Ti5Ge2Si in Fmmm, Bi substituting for Si, 1 in 4 by TM -> electronic DOS in a window of about ±0.4 eV centered on the Fermi energy 1.050 states/eV per atom
SnS2 in R-3m, Ag substituting for Sn (site 1 of 2), 1 in 12 by DFT (LDA) (remark: doubtful) -> ΔE_sub 2.25 eV
WTiCN in P3, trigonal, substitutional Nb impurity at the Ti site (site 3 of 3), 1 out of 9 by BEEF-vdW (remark: doubtful: it includes the strain energy of another functional's geometry) -> ΔE_sub 0.13 eV
La2OSe2 in Ibam, orthorhombic, substitutional Sb impurity at the Se site, 1 out of 12 by DFT-HSE06 -> computed largest gap near E_F 0.849 eV, computed energy separation between the highest filled and lowest empty states 0.849 eV, total magnetization of the cell 1 μ_B, maximum local spin moment 0.402 μ_B
orthorhombic PbCaO3 (001) surface, t_film = 11.3 Å by PBEsol+D3(BJ) -> E_vac − E_VBM 6.09 eV
MnBaS2O8 in P321, trigonal, neutral Li at an interstitial site, 36-atom simulation cell by DFT-PBEsol -> total magnetization of the cell 14 μ_B, maximum local spin moment 4.062 μ_B
platinum telluride PtTe in R-3m, rhombohedral, substitutional Ge impurity at the Te site, 1 out of 14 by r²SCAN+D3(BJ) (remark: doubtful) -> ΔE_sub 0.55 eV
Al2ZnSeTe3 in P1, triclinic by vdW-DF2 (remark: doubtful) -> hole effective mass m_h* harmonically averaged over directions 0.359 mₑ
Hg2Cd3Se2Te3 in Cm, monoclinic by LAK -> computed energy separation between the highest filled and lowest empty states 0.000 eV
A15 SnTa3, substitutional Be impurity at the Sn site, 1 out of 8 by r²SCAN+SOC -> electronic DOS in a window of about ±0.4 eV centered on the Fermi energy 0.978 states/eV per atom
Fe-Ga-Al compound Fe5GaAl4 in P4/mmm, tetragonal, (110) slab, t_film = 6.0 Å by DFT-HSE06 (remark: doubtful) -> workfunction 4.66 eV
Nb-Ta-Mo compound Nb2TaMo in Fm-3m, cubic by DFT-r2SCAN -> electronic DOS in a window of about ±0.4 eV centered on the Fermi energy 1.054 states/eV per atom
Ca-Ag-Cu compound CaAg2Cu9 in C2/m, monoclinic, neutral Ag-on-Cu antisite (site 1 of 3), 36-atom simulation cell by DFT-HSE06 -> electronic DOS in a window of about ±0.4 eV centered on the Fermi energy 0.258 states/eV per atom
anhydrite III (CaSO4) in P6422, hexagonal by DFT-r2SCAN -> a-axis length 6.987 Å, c-axis lattice parameter 6.280 Å; vs measured: a = 6.99, c = 6.34 Å (γ (soluble anhydrite))
ReAgKBr3Cl3 in P1, triclinic by DFT-HSE06 -> magnetization M 0.33 μB per atom
MnAg3P2O8 in P-1, triclinic, neutral Ag vacancy (5-fold site), 42-site supercell, all Δμ = 0 relative to the elemental phases by DFT-PBEsol -> defect formation energy -0.09 eV
Heusler AlCo2Nb in Fm-3m, cubic, substitutional Cd impurity at the Co site, dopant: Cd, 12.5% by DFT-r2SCAN -> electronic DOS in a window of about ±0.4 eV centered on the Fermi energy 0.286 states/eV per atom, spin polarization near E_F 22.51 %, total magnetization of the cell 7.512 μ_B, maximum local spin moment 1.340 μ_B
Ba-Sr-Zn compound BaSr3Zn2 in P4mm, tetragonal, substitutional K impurity at the Sr site (13-fold site), 1 out of 12 by DFT-HSE06 -> ΔE_sub 0.75 eV
Ti6Mo2Al3Co in Cmmm by DFT-r2SCAN -> magnetization M 0.09 μB per atom
ScGeSe in P4/nmm, tetragonal, neutral Ge vacancy, 24-atom simulation cell by DFT-PBEsol (remark: doubtful) -> electronic DOS in a window of about ±0.4 eV centered on the Fermi energy 0.447 states/eV per atom
Ge5Sb3 in Pm-3m by DFT-HSE06 -> computed band-gap energy 0.00 eV
Al2PAs in P1, triclinic, substitutional Si impurity at the As site (site 4 of 4), 1 out of 8 by DFT-r2SCAN -> ΔE_sub 2.40 eV
tantalum molybdenum telluride TaMoTe4, isolated sheet by DFT-PBEsol -> workfunction 4.83 eV
GeSiC2 (100) surface in Ama2, orthorhombic, t_film = 5.3 Å by DFT-r2SCAN -> E_surf 0.46 J m-2
Ca-Mg-Pt compound CaMg2Pt in Pnma, orthorhombic, substitutional Li impurity at the Mg site, 1 out of 16 by OFR2 -> electronic DOS in a window of about ±0.4 eV centered on the Fermi energy 0.483 states/eV per atom
palladium selenide Pd5Se in C2/m, monoclinic, (010) slab, t_film = 10.8 Å by r²SCAN+D3(BJ) -> workfunction 5.02 eV
Sb2AsS2 in C2/m, monoclinic, substitutional Pt impurity at the As site, 1 out of 6 by HSE06+D3(BJ) -> computed energy separation between the highest filled and lowest empty states 0.000 eV
Mg-Y-Pd-Al compound Mg2YPd4Al in R-3m, rhombohedral, (11-20) slab, t_film = 9.0 Å by r²SCAN+D3(BJ) (remark: doubtful: it includes the strain energy of another functional's geometry) -> E_surf 1.48 J m-2
tantalum niobium vanadium carbide Ta3Nb2VC6 in C2/m, monoclinic, (010) slab, t_film = 9.3 Å by DFT-r2SCAN -> electronic DOS in a window of about ±0.2 eV centered on the Fermi energy 0.378 states/eV per atom
RuCuAl3 in I4mm, neutral H interstitial, 25-atom cell by DFT-r2SCAN -> maximum host-atom displacement Δr_max 0.282 Å
Mg3ZnO4 in Imm2, (100) surface, 7.0 Å film by DFT-HSE06 -> E_vac − E_VBM 6.06 eV
zirconium titanium carbide ZrTi2C3 in I4/mmm, tetragonal, substitutional N impurity at the C site (next to 2 Ti and 4 Zr), 1 out of 15 by DFT-r2SCAN -> ΔE_sub -2.47 eV